Ba3PbO4 [R3m] was studied in r²SCAN+rVV10, where its formation energy per atom equals -2.49 eV/atom.
MgSnF4 [P-1] was studied in r²SCAN+rVV10, where its volumetric mass density equals 4.68 g/cm^3 and its E_coh equals 4.61 eV/atom.